Simulation summary

[r2SCAN+rVV10] Cs2F6NaTl in #225: density ρ = 5.71 g/cm3, E_compound − E_competing phases = -65 meV atom⁻¹, cohesive energy (E_coh) = 3.76 eV/atom
[PBE] La2Li5N4Ni2 in #139: density ρ = 4.10 g/cm3, E_compound − E_competing phases = -33 meV atom⁻¹, cohesive energy (E_coh) = 4.28 eV/atom, density of states at the Fermi energy = 0.44 per eV per atom
[r2SCAN+U] CuFe(BO3)2 in R-3: density ρ = 4.50 g/cm3, E_compound − E_competing phases = 42 meV atom⁻¹
[r2SCAN+rVV10] AuClCsF2 in #12: density ρ = 5.34 g/cm3, cohesive energy (E_coh) = 3.25 eV/atom